Computed values

Q: What does SevenNet-0 (machine-learned potential) give for Ti substituting for Nb in Ta2NbMo5 in I4/mmm (1 in 4)?
A: The substitution energy is -0.38 eV.

Q: What does AM05 give for tin substituting for aluminum (site 1 of 5) in InAl₅P₄Sb₂ in P3m1, no. 156 (1/15 substitution) (remark: doubtful: it includes the strain energy of another functional's geometry)?
A: The substitution energy is 1.35 eV.